Q: What does r²SCAN give for the (001) surface of HfNi4P2 (P42/mnm) (8.8 Å film)?
A: The specific surface energy is 2.12 J/m².

Q: What does GGA-PBEsol give for LiMgPdSn-type CoFeCrGe(110) surface (4.0 Å slab) (remark: doubtful)?
A: The WF is 4.59 eV.